First-principles data

- surface reaction CH$_{2}$CHCHCHCHCHCC_ads → CHCHCHCHCHCHCC_ads + H_ads on single-crystal Cu(111): optB88-vdW//rev-vdW-DF2 (remark: the same calculation in rev-vdW-DF2 missed its lab check) activation barrier from the adsorbed reactant 1.57 eV
- the gas-phase reaction Y(NiPr2)3 → Y(NHiPr)(NiPr2)2 + propene: PBE0-D3(BJ) (remark: not checked against measurements) reaction enthalpy at 298 K 91.0 kJ/mol, reaction entropy at 298 K and 1 bar 205 J/(mol K)
- amorphous In-Zn oxide (In:Zn = 1:3), In atom (bonded to 6 O at 2.13 to 2.25 Å), defect-free, quenched sample 1: LAK on r2SCAN geometries (remark: such values missed their lab check, which had only other elements; a learned potential made the glass) quadrupole coupling C_Q of ¹¹⁵In 65 MHz
- amorphous InGaZnO$_{4}$ with a low mass density of 5.53 g cm⁻³, O atom (bonded to 2 In and 2 Zn; 3.26 Å from the defect) at an O vacancy (charge 0; the missing O was bonded to 2 In and 2 Ga; nearest metals Ga at 1.7 Å, In at 1.8 Å, In at 2.4 Å, Ga at 2.5 Å and In at 3.3 Å): r²SCAN (remark: such values missed their lab check; a learned potential made the glass) quadrupole coupling C_Q of ¹⁷O 2.86 MHz, field-gradient asymmetry η 0.64